DFT results

| compound | symmetry | case | observed | functional | result |
|---|---|---|---|---|---|
| In5GaPSbAs4 | Cm | - | - | WC | formation energy -0.2 eV/atom |
| fluorite-type cobalt disilicide(111) surface | Fm-3m, no. 225 | 12.3 Å film | CoSi2 (Fm-3m): work function 4.4 eV | GGA-PBEsol | electron work function 5.1 eV |
| Ge<sub>3</sub>C(11-20) surface | P3m1, no. 156 | 3.6 Å film | - | r²SCAN | theoretical electronic band gap 0.0 eV |
| TiSnO<sub>4</sub> | I-4m2, no. 119 | indium substitutional on tin (InSn), 1 in 5 | - | GGA-PBE | unit-cell parameter a 3.897 Å; unit cell dimension c 10.44 Å; average of the 6 shortest interatomic distances from the doping site 2.173 Å; relative change in volume per atom 1.077 % |
| rock-salt scandium nitride(110) surface | - | 9.5 Å film | - | LDA | ionization potential (IP) 3.7 eV |
| hexagonal lithium iodide | - | neutral missing lithium atom (VLi), under -1.2% of biaxial strain in the (0001) plane, 36-atom cell | - | GGA-PBE | total spin magnetic moment of the cell 1 μB; largest atomic spin magnetic moment 0.098 μB |
| MnFeB<sub>8</sub>(110) surface | P2/m, no. 10 | 7.5 Å film | - | r²SCAN | electronic DOS in a window of about ±0.2 eV centered on the Fermi energy 0.218 states/eV per atom; spin polarization near the Fermi level 1.35 %; largest atomic spin magnetic moment 0.882 μB |
| Hf<sub>3</sub>S<sub>5</sub>Te | Cm, no. 8 | isolated sheet, 1 layer | - | r2SCAN+rVV10 | theoretical lowest direct bandgap 0.356 eV |